First-principles data

Calculations on a Ru atom (in C10H9Ru; bonded to 10 C, and to Pt of the surface) of the adsorbed product of the step RuCp2 → C10H9Ru* + H* (RuCp2 dissociates at a C-H bond of a ring) on (2×2)-O_fcc/Pt(111) at θ_O = 0.25 (θ = 0.94 nm⁻²) with PBEsol ΔSCF on r²SCAN+rVV10 geometries (remark: not checked against measurements; the program warned about the relaxation's electronic state; the product may have lower forms; less sure for a transition metal in a compound) yield a core-level Ru 3d5/2 binding-energy shift (relative to Ru bonded to 10 C in gaseous RuCp2, after adding the adsorbate-free surface's work function) of 0.58 eV.
With RPBE ΔSCF on r²SCAN+rVV10 geometries, we obtain for a surface Ru atom (bonded to 6 Al and 4 Ru, and to Ru of the adsorbate; 0.1 Å above the adsorbate-free surface's top heavy atom; Ru-Al 2.53 to 2.63 Å, Ru-Ru 2.98 to 3.10 Å, Ru-adsorbate Ru 3.02 Å) beside intact adsorbed (benzene)(1,3-cyclohexadiene)ruthenium on bare RuAl(110) (coverage 1.00 per nm²) (remark: its lab check passed, but had no case like this; partly dissociated, with a bond stretched by over 18%; at best metastable, as a reacted form is lower) a core-level Ru 3d5/2 binding-energy shift (relative to the substrate's own line) of -0.03 eV.
Calculations on a Ru atom (in C8H10O2Ru; bonded to 6 C, and to O of the surface) of the adsorbed product of the step Ru(dmbd)(CO)3 → Ru(dmbd)(CO)2* + CO (dmbd = 2,3-dimethylbutadiene) on hydroxylated monoclinic HfO2(-111), with 2.3 terminal OH and 2.3 bridging OH per nm² (coverage 0.76 per nm²) with PBEsol ΔSCF on r²SCAN+rVV10 geometries (remark: not checked against measurements; the product may have lower forms; less sure for a transition metal in a compound) yield a core-level Ru 3d5/2 binding-energy shift (relative to Ru bonded to 7 C in gaseous Ru(dmbd)(CO)3) of -1.13 eV.